r²SCAN+SOC predicts that ScHfRhZn [F-43m] has a density of states within about 0.4 eV of the Fermi level of 0.600 states/eV per atom.

HSE06 hybrid DFT gives Fe5Pt2PdNi2 [No. 47] (remark: doubtful: the cells may be in different spin or electronic states, so their differences needn't come from the stated change) a net magnetic moment of 1.85 μB/atom.

SOGGA gives Sr2SbBr [No. 141] a volume of 34.5 Å³/atom.

r²SCAN+D4 predicts that the (100) surface of MgZnO2 [Pmma] (6.4 Å film) has a surface energy of 1.11 J/m2.